We ran DFT (PBEsol) on CrTiCl5 (Immm) and found that its net spin moment is 0.71 μB per atom.
When B1 Cr1 F6 In1 (P1, #1) (parallel spins) is calculated with DFT (r2SCAN), the net spin moment is 0.44 μB per atom.
We ran DFT (PBEsol) on Co7 Ir1 Ti8 (I4/mmm, #139) (pressure: 4 GPa) and found that its net spin moment is 0.34 μB per atom.
We ran hybrid DFT (HSE06) on Nb1 Te4 Ti2 (C2/m, #12) (remark: doubtful: the run may have ended in a false, metastable or unconverged electronic or spin state) and found that its net spin moment is 0.20 μB per atom.
When B19 TiAu (Pmma, #51) is calculated with DFT (LDA), the net spin moment is 0.18 μB per atom.
When Cr1 Mg1 Rh2 (P4/mmm, #123) is calculated with r2SCAN+SOC, the net spin moment is 0.64 μB per atom.
When Ba3 Ir1 O6 (C2/m, #12) (-2.4% (010) biaxial strain) is calculated with DFT (r2SCAN) (remark: doubtful: two programs disagree under PBEsol), the net spin moment is 0.30 μB per atom.
When Cu1 O8 S2 Zn1 (C2/m, #12) is calculated with HISS, the net spin moment is 0.08 μB per atom.
We ran TM on Co4 Nb1 Pt1 (F$\bar{4}$3m, #216) and found that its net spin moment is 0.89 μB per atom.
When In1 Ir2 U2 (P4/mbm, #127) is calculated with DFT (LDA), the net spin moment is 0.13 μB per atom.
We ran r2SCAN+rVV10 on IrCo5Al2 (Amm2) and found that its net spin moment is 1.05 μB per atom.
We ran BEEF-vdW on Ta3W2Co (Cmmm) and found that its net spin moment is 0.16 μB per atom.
When Ca2 Fe1 O6 Pt1 (R$\bar{3}$, #148) is calculated with mBEEF, the net spin moment is 0.40 μB per atom.
We ran DFT (r2SCAN) on Ga5 Mn2 Sc1 (I4/mmm, #139) (magnetic moments reversed on every other (100) plane) and found that its net spin moment is 0.00 μB per atom.
When C2 Pt1 Tb1 (Amm2, #38) ([100] axis strained uniaxially by +2%) is calculated with mBEEF, the net spin moment is 1.45 μB per atom.
We ran vdW-DF2 on Fe1 Mn1 Ni1 Pt1 (Pmmm, #47) and found that its net spin moment is 1.55 μB per atom.